Calculated properties

formula & symmetry & case & method & calculated widest gap near the Fermi level [eV] & calculated gap between filled and empty levels [eV] \\
\hline
Zn$_{2}$Hg$_{2}$S$_{3}$Se & Pm & neutral Va$_\text{S}$ center (site 3 of 3), 32-site supercell & M05 & 3.085 & 3.085 \\